When one Nb atom on suspended single-layer h-BN with a 21.8° tilt GB made of 5-7 rings, N-N bonded (as adsorbed, incident from above, supercell with 96 atoms in the sheet) is calculated with HSE06+rVV10 on r2SCAN+rVV10 geometries (remark: the cell has a second, opposite boundary), the highest filled level relative to the vacuum (on the atom's side) is -4.08 eV and the lowest empty level relative to the vacuum (on the atom's side) is -1.84 eV.